DFT results

Task: estimate the LAK result for NaLiTiTeO₆ in R3, no. 146 (remark: doubtful: it includes the strain energy of another functional's geometry).
Answer: energy of mixing from Na2TiTeO6 and Li2TiTeO6 in the R3 structure 7.736 meV/atom